Q: What does HISS give for CoIn6 (P4/mmm) (-1% uniaxial strain along [100])?
A: The density of states within about 0.2 eV of the Fermi energy is 0.451 states/eV per atom, the strain energy Es is 0.510 meV/atom and the axial stress under uniaxial loading (tensile positive) is -0.698 GPa.

Task: estimate the HSE result for tetragonal RuNi2Ga (P4/mmm) (constrained to the FeNi2Ga lattice).
Answer: density of states within about 0.2 eV of the Fermi energy 0.320 states/eV per atom and degree of spin polarisation around EF -32.25 %

Task: estimate the r²SCAN result for tetragonal ZrPdHg2 (P4/mmm).
Answer: density of states within about 0.2 eV of the Fermi energy 0.871 states/eV per atom

Task: estimate the r²SCAN result for orthorhombic Fe2Co2Ni3 (Cmmm).
Answer: density of states within about 0.2 eV of the Fermi energy 0.499 states/eV per atom, degree of spin polarisation around EF -41.57 % and maximum site-projected spin moment 2.972 μ_B

Q: What does WC give for LiVSe2 (P-3m1) (at 4 GPa)?
A: The density of states within about 0.2 eV of the Fermi energy is 0.991 states/eV per atom, the average vF is 1.269 10⁵ m/s, the degree of spin polarisation around EF is 91.02 % and the maximum site-projected spin moment is 1.808 μ_B.

Q: What does WC give for tetragonal Mn2FeCoN4 (I-4)?
A: The density of states within about 0.2 eV of the Fermi energy is 0.885 states/eV per atom.

Q: What does r²SCAN give for orthorhombic ordered SiS1.5Se0.5 (Fmm2) (at 12 GPa)?
A: The density of states within about 0.2 eV of the Fermi energy is 0.333 states/eV per atom.

Q: What does BLYP give for LiZrCu4 (F-43m)?
A: The density of states within about 0.2 eV of the Fermi energy is 0.601 states/eV per atom.

Task: estimate the optB88-vdW result for tetragonal Pb2RuTaO6 (P4/mmm) (+2% (110) biaxial strain).
Answer: density of states within about 0.2 eV of the Fermi energy 0.279 states/eV per atom, degree of spin polarisation around EF -54.22 % and maximum site-projected spin moment 0.756 μ_B

Q: What does DFT-LDA give for hexagonal YPd2Al3 (P6/mmm)?
A: The density of states within about 0.2 eV of the Fermi energy is 0.425 states/eV per atom.

Task: estimate the HSE result for WC2 (R-3m) (on the lattice of WB2).
Answer: density of states within about 0.2 eV of the Fermi energy 0.252 states/eV per atom and average vF 9.201 10⁵ m/s

Q: What does r2SCAN+rVV10 give for rhombohedral Hf4Co2Cu (R-3m)?
A: The density of states within about 0.2 eV of the Fermi energy is 0.888 states/eV per atom.

Q: What does WC give for Co4AuGa5 (P4/mmm)?
A: The density of states within about 0.2 eV of the Fermi energy is 0.545 states/eV per atom, the degree of spin polarisation around EF is 15.70 % and the maximum site-projected spin moment is 0.401 μ_B.

Task: estimate the OFR2 result for orthorhombic strontium molybdate(IV) (Imma) (+6.75% [100]/[001] shear strain).
Answer: density of states within about 0.2 eV of the Fermi energy 0.419 states/eV per atom

Q: What does rev-vdW-DF2 give for monoclinic HfTiVSe6 (Cm) (ε_[010] = +1.5%, uniaxial)?
A: The density of states within about 0.2 eV of the Fermi energy is 0.554 states/eV per atom, the degree of spin polarisation around EF is 69.61 %, the maximum site-projected spin moment is 1.145 μ_B, the strain energy Es is 1.401 meV/atom and the axial stress under uniaxial loading (tensile positive) is 1.393 GPa.

Q: What does GGA-PBEsol give for WC-type zirconium monotelluride (ε_[11-20] = -2.4%, uniaxial)?
A: The density of states within about 0.2 eV of the Fermi energy is 0.142 states/eV per atom, the strain energy Es is 4.383 meV/atom and the axial stress under uniaxial loading (tensile positive) is -2.641 GPa.

Task: estimate the TASK result for tetragonal Mn4VFeTi2N2 (I4/mmm) (remark: doubtful).
Answer: density of states within about 0.2 eV of the Fermi energy 0.309 states/eV per atom, degree of spin polarisation around EF -42.07 % and maximum site-projected spin moment 3.121 μ_B

Task: estimate the HSE result for Ta2Co6B (Fm-3m) (spins ferromagnetic).
Answer: density of states within about 0.2 eV of the Fermi energy 0.247 states/eV per atom, degree of spin polarisation around EF 72.08 % and maximum site-projected spin moment 0.843 μ_B

Task: estimate the GGA-PBEsol result for monoclinic Pd4PtSe (C2/m).
Answer: density of states within about 0.2 eV of the Fermi energy 0.743 states/eV per atom

Task: estimate the vdW-DF-cx result for Mg2Pb (Fm-3m) (remark: doubtful).
Answer: density of states within about 0.2 eV of the Fermi energy 0.063 states/eV per atom

Task: estimate the r²SCAN result for trigonal Ta4Sb2AsP (P-3m1) (constrained to the Hf4Sb2AsP lattice).
Answer: density of states within about 0.2 eV of the Fermi energy 0.596 states/eV per atom, Hill shear modulus 34.01 GPa, Hill-averaged Young's modulus 91.10 GPa, single-crystal elastic constant C11 125.7 GPa, single-crystal elastic constant C12 71.04 GPa and single-crystal elastic constant C13 81.08 GPa

Task: estimate the rSCAN result for tetragonal ZrNi2Al5 (I4/mmm).
Answer: density of states within about 0.2 eV of the Fermi energy 0.295 states/eV per atom

Q: What does PBEsol+SOC give for HgO (Pm-3m) (on the lattice of CdO)?
A: The density of states within about 0.2 eV of the Fermi energy is 0.490 states/eV per atom and the average vF is 2.025 10⁵ m/s.

Task: estimate the r²SCAN result for cubic BaNbO3.
Answer: density of states within about 0.2 eV of the Fermi energy 0.250 states/eV per atom